First-principles data

compound & space group & system & functional & calculated band gap [eV] \\
\hline
Al$_{4}$PAs$_{2}$Sb (100) surface & I$\bar{4}$2m, No. 121 & film thickness 5.7 Å & PBEsol+D3(BJ) & 0.39 \\